Simulation summary

compound  symmetry  theory  elastic constant C11 [GPa]  elastic constant C12 [GPa]  elastic constant C13 [GPa]  elastic constant C22 [GPa]  elastic constant C23 [GPa]  elastic constant C33 [GPa]
Y6AuIn5  Cmmm  r2SCAN  113  24.1  61.3  115  58.4  81.2
C9H7AgN2  P2_1  r2SCAN+rVV10  13.5  3.8  3.6  16.5  9.6  80.1